compound, theory, remark, 0 K thermochemical threshold energy [eV]
electron-induced loss of a singly charged hydrogen cation from gas-phase MnH(CO)₄ leaving neutral Mn(CO)₄ and 2 free electrons, B2GP-PLYP-D3(BJ)//ωB97X-D3(BJ), not checked against measurements; a ground state's spin is unsure; spin-contaminated, 16.60